DFT results

[hybrid DFT (HSE06)] MgP2H4 in I-42d: total magnetic moment per atom = 0.00 μ_B/atom
[hybrid DFT (HSE06)] BaLaMgTaO6 in R3: total magnetic moment per atom = 0.00 μ_B/atom